Calculations on the recoil ejection of O from the surface of initially bare TiN(100), then modified (N replaced by O: 2.8 per nm²) (kick along the outward normal to the O atom, which has 5 O-Ti bonds to the surface and lies 0.14 Å below the highest atom, 0.71 nm² cell at 0 K) with r2SCAN yield a mean length of its O-Ti bonds to the surface (before the kick) of 2.21 Å, a Bader charge of the kicked O (before the kick) of -1.42 e and a mean Bader charge of the Ti bonded to it (before the kick) of 1.74 e.